Computed values

monoclinic Co2Zr6N in P21/c by DFT (r2SCAN) -> phonon-limited resistivity at 300 K 198 μΩ cm
Mg3HgSe4 in P-43m by DFT (r2SCAN) -> electronic permittivity by r2SCAN 5.33
K2NiF4-type potassium tetrafluorocobaltate(II) in I4/mmm by DFT (r2SCAN) -> net moment 0.0 μB/atom
orthorhombic In4Au2Pr in Pnma by DFT (r2SCAN) (remark: 4f moments left out) -> net moment 0.0 μB/atom
tetragonal InBa2O3F in P4/nmm by hybrid DFT (HSE06) -> calculated least direct gap 4.44 eV
monoclinic V2HoCaO6 in P21 by r2SCAN+U (remark: 4f moments left out; the magnetic order is undecided) -> largest atomic moment 1.39 μB, magnetisation 0.32 T, lead of parallel spins over the best other order 2 meV per magnetic atom
chalcopyrite lithium indium selenide by r2SCAN+rVV10 -> volume 26 Å³/atom
orthorhombic hafnium diarsenide in Pnma by DFT (r2SCAN) -> energy of formation -0.8 eV/atom
Ca3PbS4 in Pmmm by r2SCAN+rVV10 -> net moment 0.0 μB/atom
SrCu2O2 in I41/amd by HSE06, with r2SCAN's spin-orbit correction -> calculated band gap in the photodiode 3.19 eV
1T'-molybdenum ditelluride by r2SCAN+rVV10 -> net moment 0.0 μB/atom
triclinic GaSiO3 in P1, gap: HSE06, wavelength: 248, thickness: 500 by an independent-particle absorption spectrum (r2SCAN, shifted to HSE06's gap) -> calculated height of the onset of absorption above the band gap 0.01 eV, refractive index at 248 nm 2.09, birefringence at 248 nm 0.567
cubic BiAl8P7 in F-43m by DFT (r2SCAN) -> net moment 0.0 μB/atom
tetragonal Ni7Fe in P4/mmm by DFT (r2SCAN) -> calculated band gap 0.0 eV
cubic ordered Sr0.5Ca0.5Al2 in F-43m by DFT (r2SCAN) -> coherence length without defects in r2SCAN 1962 nm, London penetration depth without defects in r2SCAN 42 nm, product of λ and the phonons' mean square energy in r2SCAN 231 meV², logarithmic mean energy of the phonons that couple in r2SCAN 21.9 meV
orthorhombic RhThC2 in Amm2 by DFT (r2SCAN) -> net moment 0.0 μB/atom